r²SCAN run on Ce3SiN5 (space group I4/mcm) finished: number of electrons in occupied 2p states per N atom = 4.0, nitrogen 2p band centre (filled states only, Fermi level at zero) = -3.28 eV
r²SCAN run on La-Ni-In compound LaNi2In2 (space group C2/m) finished: density of electronic states at εF = 0.56 per eV per atom